crystal, case, functional, remark, result
the gas-phase oxidative addition W(CO)5 + HF → WHF(CO)5, -, ωB97X-D3(BJ), the path may end in a higher isomer of the product, entropy change of the reaction at 298 K and 1 bar -126.7 J/(mol K); zero-point energy correction to the reaction enthalpy -0.3 kJ/mol
ligand-exchange pathway from SnCl2 + Al(C2H5)3 to Sn(C2H5)Cl + Al(C2H5)2Cl in the gas phase, -, ωB97X-D3(BJ), -, entropy change of the reaction at 298 K and 1 bar 11.2 J/(mol K); zero-point energy correction to the reaction enthalpy 2.6 kJ/mol
protolytic elimination of CH3OH from Hf(CH3O)4 + CH3SH to form Hf(CH3O)3(CH3S) in the gas phase, -, ωB97X-D3(BJ), -, entropy change of the reaction at 298 K and 1 bar 10.2 J/(mol K); zero-point energy correction to the reaction enthalpy 7.7 kJ/mol
the gas-phase reaction LaCp2(vinyl) → LaCp2 + vinyl, -, PBE0-D3(BJ), not checked against measurements, entropy change of the reaction at 298 K and 1 bar 180 J/(mol K)
the gas-phase protolysis Mo(N(CH3)2)4 + CH3CH(CH3)OH → Mo(CH3CH(CH3)O)(N(CH3)2)3 + HN(CH3)2, -, ωB97X-D3(BJ), -, entropy change of the reaction at 298 K and 1 bar -3.3 J/(mol K); zero-point energy correction to the reaction enthalpy 4.3 kJ/mol
the gas-phase protolysis SiH(N(CH3)2)3 + HI → SiI(N(CH3)2)3 + H2, -, ωB97X-D3(BJ), -, entropy change of the reaction at 298 K and 1 bar -23.8 J/(mol K); zero-point energy correction to the reaction enthalpy -5.8 kJ/mol
gas-phase exchange SiHCl3 + Si(CH3)3(N(CH3)2) = SiCl3N(CH3)2 + SiH(CH3)3, -, ωB97X-D3(BJ), -, entropy change of the reaction at 298 K and 1 bar 0.2 J/(mol K); zero-point energy correction to the reaction enthalpy 0.4 kJ/mol
formation of RuO(CH2CHCHCH2)(CO)2 and N2 from Ru(CH2CHCHCH2)(CO)2 and N2O by gas-phase O-atom transfer, -, ωB97X-D3(BJ), -, entropy change of the reaction at 298 K and 1 bar 16.7 J/(mol K); zero-point energy correction to the reaction enthalpy -9.6 kJ/mol
gas-phase protolysis Rh(CH2CHCH2)3 + CH3C(O)OH → Rh(CH2CHCH2)2(CH3C(O)O) + CH3CHCH2, -, ωB97X-D3(BJ), -, entropy change of the reaction at 298 K and 1 bar 7.9 J/(mol K); zero-point energy correction to the reaction enthalpy -3.6 kJ/mol
vapor-phase oxidative addition (OA) step RhH(PF3)3 + N2H4 → RhH(NH2)2(PF3)3, -, ωB97X-D3(BJ), "a species has a lower, rearranged form; a species is a high-lying quintet, not what would really form", entropy change of the reaction at 298 K and 1 bar -79.6 J/(mol K); zero-point energy correction to the reaction enthalpy -28.1 kJ/mol
gas-phase insertion reaction of SiHCl with HfCl4 giving Hf(SiHCl2)Cl3, -, ωB97X-D3(BJ), the bond is only partly broken in the product, entropy change of the reaction at 298 K and 1 bar -150.4 J/(mol K); zero-point energy correction to the reaction enthalpy 9.4 kJ/mol
the gas-phase reaction Al(CH3)3 + Si(OH)2(OSiH3)2 → Al(OSi(OH)(OSiH3)2)(CH3)2 + CH4, second reactant: a molecular model of a geminal silanol; surface modeled: silica, ωB97X-D3(BJ), "the new group bends back onto the metal, which a surface may not allow", entropy change of the reaction at 298 K and 1 bar -57.1 J/(mol K); zero-point energy correction to the reaction enthalpy 4.9 kJ/mol
the gas-phase protolysis TaCl5 + HBr → TaBrCl4 + HCl, -, ωB97X-D3(BJ), -, entropy change of the reaction at 298 K and 1 bar 7.2 J/(mol K); zero-point energy correction to the reaction enthalpy 0.6 kJ/mol
the gas-phase ligand exchange RuF5 + AlI3 → RuF4I + AlFI2, -, ωB97X-D3(BJ), -, entropy change of the reaction at 298 K and 1 bar 11.7 J/(mol K); zero-point energy correction to the reaction enthalpy -0.5 kJ/mol
gas-phase protolysis Ir(cod)Cp + HCl → Ir(cod)Cl + CpH, "cod: 1,5-cyclooctadiene", ωB97X-D3(BJ), -, entropy change of the reaction at 298 K and 1 bar 45.4 J/(mol K); zero-point energy correction to the reaction enthalpy 7.1 kJ/mol
gas-phase protolysis Pt(MeCp)(CH3)3 + HBr → Pt(MeCp)(CH3)2Br + CH4, -, ωB97X-D3(BJ), -, entropy change of the reaction at 298 K and 1 bar -10.6 J/(mol K); zero-point energy correction to the reaction enthalpy 8.8 kJ/mol
ligand-exchange pathway from SiF(CH3)3 + Al(CH3)3 to Si(CH3)4 + Al(CH3)2F in the gas phase, -, ωB97X-D3(BJ), -, entropy change of the reaction at 298 K and 1 bar -10.1 J/(mol K); zero-point energy correction to the reaction enthalpy 3.9 kJ/mol
gas-phase ligand exchange Al(CH3)2Cl + Si(CH3)3(N(CH3)2) → Al(N(CH3)2)(CH3)Cl + Si(CH3)4, -, ωB97X-D3(BJ), -, entropy change of the reaction at 298 K and 1 bar -30.2 J/(mol K); zero-point energy correction to the reaction enthalpy 4.1 kJ/mol
ligand-exchange pathway from Co(CH2CHCH2)(CO)3 + Al(C2H5)3 to Co(C2H5)(CO)3 + Al(CH2CHCH2)(C2H5)2 in the gas phase, -, ωB97X-D3(BJ), -, entropy change of the reaction at 298 K and 1 bar -1.3 J/(mol K); zero-point energy correction to the reaction enthalpy 0.5 kJ/mol
the gas-phase protolysis RhF6 + CH3C(O)OH → Rh(CH3C(O)O)F5 + HF, -, ωB97X-D3(BJ), -, entropy change of the reaction at 298 K and 1 bar -4.6 J/(mol K); zero-point energy correction to the reaction enthalpy -11.5 kJ/mol
the gas-phase protolysis Si(CH3)3(OCH3) + CH3OH → Si(CH3)2(OCH3)2 + CH4, -, ωB97X-D3(BJ), -, entropy change of the reaction at 298 K and 1 bar -26.0 J/(mol K); zero-point energy correction to the reaction enthalpy -1.2 kJ/mol
gas-phase oxidative addition Pt(acac)2 + N2H4 → Pt(acac)2(NH2)2, acac: acetylacetonate, ωB97X-D3(BJ), -, entropy change of the reaction at 298 K and 1 bar -158.9 J/(mol K); zero-point energy correction to the reaction enthalpy -1.2 kJ/mol
protolytic elimination of CH3OH from SiI(OCH3)3 + HI to form SiI2(OCH3)2 in the gas phase, -, ωB97X-D3(BJ), -, entropy change of the reaction at 298 K and 1 bar 14.8 J/(mol K); zero-point energy correction to the reaction enthalpy 10.3 kJ/mol
ligand-exchange pathway from IrCl3 + AlI3 to IrCl2I + AlClI2 in the gas phase, -, ωB97X-D3(BJ), -, entropy change of the reaction at 298 K and 1 bar 8.9 J/(mol K); zero-point energy correction to the reaction enthalpy 0.3 kJ/mol
protolytic elimination of HBr from TaBr3Cl2 + HCl to form TaBr2Cl3 in the gas phase, -, ωB97X-D3(BJ), -, entropy change of the reaction at 298 K and 1 bar 11.3 J/(mol K); zero-point energy correction to the reaction enthalpy -0.6 kJ/mol
gas-phase reaction Hf(CH3O)(MeCp)2(CH3) + Si(O)(OSiH3)2 → Hf(OSi(OCH3)(OSiH3)2)(MeCp)2(CH3), "second reactant: a molecular model of a silanone, which is an Si=O; surface modeled: silica", ωB97X-D3(BJ), -, entropy change of the reaction at 298 K and 1 bar -205.1 J/(mol K); zero-point energy correction to the reaction enthalpy 9.1 kJ/mol
the gas-phase silylation Rh(EtCp)(cod) + SiH4 → Rh(SiH3)(cod) + EtCpH, "EtCpH: 1-ethylcyclopentadiene, cod: 1,5-cyclooctadiene", ωB97X-D3(BJ), -, entropy change of the reaction at 298 K and 1 bar 67.7 J/(mol K); zero-point energy correction to the reaction enthalpy 2.7 kJ/mol
the gas-phase protolysis Co(acac)2 + CH3OH → Co(CH3O)(acac) + Hacac, "Hacac: acetylacetone (enol), acac: acetylacetonate", ωB97X-D3(BJ), -, entropy change of the reaction at 298 K and 1 bar 44.2 J/(mol K); zero-point energy correction to the reaction enthalpy -0.4 kJ/mol
gas-phase protolysis Mo(CH2CHCH2)Cp(CO)2 + (CH3)3CNH2 → Mo((CH3)3CNH)Cp(CO)2 + CH3CHCH2, -, ωB97X-D3(BJ), -, entropy change of the reaction at 298 K and 1 bar 15.8 J/(mol K); zero-point energy correction to the reaction enthalpy -5.6 kJ/mol
the gas-phase ligand exchange Mo(C2H5)Cl3 + Zn(C2H5)2 → Mo(C2H5)2Cl2 + Zn(C2H5)Cl, -, ωB97X-D3(BJ), -, entropy change of the reaction at 298 K and 1 bar -32.1 J/(mol K); zero-point energy correction to the reaction enthalpy 3.6 kJ/mol
protolytic elimination of HF from SiH3F + H2 to form SiH4 in the gas phase, -, ωB97X-D3(BJ), -, entropy change of the reaction at 298 K and 1 bar 9.2 J/(mol K); zero-point energy correction to the reaction enthalpy 8.2 kJ/mol
ligand-exchange reaction InCl3 + Al(N(CH3)2)3 → In(N(CH3)2)Cl2 + Al(N(CH3)2)2Cl in the gas phase, -, ωB97X-D3(BJ), -, entropy change of the reaction at 298 K and 1 bar 25.8 J/(mol K); zero-point energy correction to the reaction enthalpy 0.2 kJ/mol